Computed values

## (OH + H)/Si(100)-(2×1) at one pair per dimer with all OH along the same edge of the row, reaction O-H* + BCl3 → O-BCl2* + HCl (first ligand exchange), periodic cell with a 1.18 nm² cross section
HSE06-D3(BJ)//r2SCAN+rVV10 results
remark: not checked against measurements
reactant adsorption energy (negative if bound): -1.12 eV
overall reaction energy ΔE (isolated reactants → isolated products): -0.73 eV
reaction energy ΔE_r before product desorption, referenced to the separated reactants: -0.95 eV
gaseous product desorption energy: 0.22 eV

## amorphous HfO2 with 6.7 F per nm², ligand transfer F* + SnCl4 → Cl* + SnFCl3, which hands Cl to a top Hf atom (originally bonded to 5 F and 1 O), 1.19 nm² cell
RPBE//r2SCAN+rVV10 results
remark: not checked against measurements; one patch of a glass that a learned potential made; the surface is metastable, as it has a lower form
adsorption energy before reaction (negative if bound): 0.26 eV
overall reaction energy, separated reactants to separated products: 0.60 eV
ΔE from separated reactants to adsorbed products, prior to desorption: 0.81 eV
E_des of the gaseous product: -0.21 eV

## α-cristobalite SiO2(101) surface with 4.9 single silanols/nm², etch step (*O)3Ti(OH) + HCl(g) → (*O)3TiCl + H2O(g) (HCl replacing OH; Ti in place of the reacting Si atom), periodic slab with a lateral area of 1.63 nm²
HSE06-D3(BJ)//r2SCAN+rVV10 with a ωB97M-V cluster correction results
remark: not checked against measurements
reactant adsorption energy (negative if bound): -0.34 eV
overall reaction energy (isolated reactants to isolated products): -0.26 eV
reaction energy before product desorption (relative to isolated reactants): -0.84 eV
desorption energy of the gas-phase product: 0.59 eV

## otherwise hydrogen-terminated 4H-SiC(0001) surface with steps one bilayer high, reaction N2(g) → N2* (addition to dangling bonds; one N atom bonds to each site) at an atom of a step's edge and a top atom bonded to it (bare C and bare Si), 2.62 nm² slab cell
ωB97M-V//r2SCAN+rVV10 results
remark: not checked against measurements
adsorption energy before reaction (negative if bound): -0.26 eV
E_rxn (product vs. separated reactants): 1.09 eV

## (0001)-oriented Ru surface carrying 25% of a monolayer of O in hcp hollows with 2×2 ordering, reaction NH3 → NH2* + H* (dissociative adsorption), 1.01 nm² slab cell
rev-vdW-DF2//r2SCAN+rVV10 results
remark: not checked against measurements
adsorption energy before reaction (negative if bound): -1.50 eV
E_rxn (product vs. separated reactants): -0.32 eV
best-site reaction energy, separated reactants to product (best of the sites found): -0.95 eV

## H-covered Si(001)-2×1, reaction GeCl2(g) + H* → GeHCl2* (insertion in a surface bond) at a surface Ge atom next to Si, 2.36 nm² cell
HSE06-D3(BJ)//r2SCAN+rVV10 results
remark: not checked against measurements
reactant adsorption energy (negative if bound): -0.78 eV
energy change on forming the product from the separated reactants: -1.28 eV

## clean Si(001)-(2×1) with one Sb atom in the nearest equivalent top-layer site not bonded to the reaction site, reaction BH3(g) → BH2* + H* (dissociative adsorption) at the two atoms of one dimer (bare Si and bare Si), 2.36 nm² slab cell
rev-vdW-DF2//r2SCAN+rVV10 results
remark: not checked against measurements
adsorption energy before reaction (negative if bound): -1.99 eV
E_rxn (product vs. separated reactants): -1.97 eV

## otherwise H-covered GaN(0001), reaction GaCl3(g) + NH2* → NH(GaCl2)* + HCl(g) (exchange with a surface group; the two bonds swap partners) at a surface Ga atom, H on three top atoms in four, a neighbouring Ga bears H, 1.05 nm² cell
r2SCAN+rVV10 results
remark: not checked against measurements; the surface rearranged as it relaxed
adsorption energy before reaction (negative if bound): -2.49 eV
reaction energy ΔE, separated reactants → separated products: -0.41 eV
energy of the adsorbed products relative to the separated reactants, before desorption: -0.78 eV
product desorption energy: 0.36 eV